Computed values

According to r2SCAN+U+rVV10, MnV3O2(OH)9·H2O (P1) (remark: the magnetic order is undecided) has a magnetic moment per atom of 0.33 Bohr magnetons per atom.
According to r2SCAN meta-GGA, K2Ni3Te4 (Fmmm) has a theoretical density of 5.02 g cm⁻³, an energy above the lowest-energy combination of other phases of 25 meV/atom and a cohesive energy Ec of 3.27 eV atom⁻¹.
According to r2SCAN with spin-orbit coupling, self-consistent, Ta4FeNiB4 (P4/mnc) has a magnetic anisotropy constant K (r²SCAN, self-consistent) of -1.69 MJ/m³ and a MAE per magnetic atom (r2SCAN, self-consistent) of -1.183 meV.
At the HSE06 hybrid DFT level, Cs2S (Fm-3m) shows a calculated minimum vertical gap between the valence and conduction bands of 3.47 eV.